Computed values

| compound | space group | case | functional | calculated energy band gap [eV] |
|---|---|---|---|---|
| C8H6Se2 | P21/c, no. 14 | fixed C8H6S2 cell | PBE0 | 3.73 |
| Ti3VSe3Te5 | P3m1, no. 156 | - | DFT-HSE06 | 0.00 |